GaN:Mg ([Mg] = 10^16 cm⁻³, growth temperature 1400 °C, anion share 0.74) by VASP (PBEsol with hybrid band edges) => acceptor level 0.529 eV
crystal of GaSb with zinc doping of 10^19.35 per cm³, thermally annealed at 425 °C following 425 °C growth at anion share 0.75 under hydrogen at 10^−1 bar by HSE (33% exact exchange) with PBEsol spin-orbit shift => acceptor level 0.0106 eV
CuGaO2 grown at 1100 °C (anion share 0.8, Cu share 1) with Mg at a doping level of 10^17.5 cm⁻³ by VASP (PBEsol) => acceptor level 0.452 eV
Mg-doped (10^16.5 cm⁻³) cubic GaN alloyed with 17% cubic AlN, grown at 1400 °C under 10^0 bar of hydrogen with an anion share of 1 and then annealed at 800 °C by VASP (PBEsol with hybrid band edges) (remark: hydrogen from H2 or its compound with the anion, whichever gives it the lower chemical potential) => acceptor level 0.181 eV
ZnTe–CdTe alloy (10% CdTe) doped with P to 10^17.05 cm⁻³, grown at 900 °C, anion share 0.4 and a hydrogen partial pressure of 10^0 bar, with a post-growth anneal at 400 °C by our DFT code (r2SCAN) => acceptor level 0.0452 eV, supersaturation -1.15 eV
crystal of GeO2 with indium doping of 10^15 per cm³, thermally annealed at 1000 °C following 1000 °C growth at anion share 0.9 under hydrogen at 10^0 bar by VASP (PBEsol with hybrid band edges) (remark: hydrogen from H2 or its compound with the anion, whichever gives it the lower chemical potential) => acceptor level 0.112 eV
CuGaSe2 grown in a hydrogen ambient (10^−2 bar, 750 °C, anion share 1, Cu share 1) with Li at a doping level of 10^18.5 cm⁻³ and given a post-growth anneal at 400 °C by our DFT code (r2SCAN) => acceptor level 0.0408 eV
SnSe:Na ([Na] = 10^17 cm⁻³, growth temperature 490 °C, anion share 1) by HSE (33% exact exchange) => acceptor level 0.00300 eV
CuAlS2 grown at 700 °C (anion share 1, Cu share 0.5) with Na at a doping level of 10^18.8 cm⁻³ by VASP (PBEsol with hybrid band edges) => acceptor level 0.215 eV, log10 of the compensating charge per cm³ 17.88, supersaturation -0.0855 eV
magnesium-doped c-AlN grown at 1400 °C (anion share 1) with a doping level of 10^19 cm⁻³ by VASP (PBEsol) => acceptor level 0.252 eV
crystal of WSe2 with tantalum doping of 10^20.65 per cm³, thermally annealed at 425 °C following 1100 °C growth at anion share 0.3 under hydrogen at 10^−3.5 bar by HSE06 with charged-cell correction => acceptor level 0.151 eV
ZnO, doped with 10^15 cm⁻³ Ag, grown at 1100 °C with anion share 1 by VASP (PBEsol with hybrid band edges) => acceptor level 1.80 eV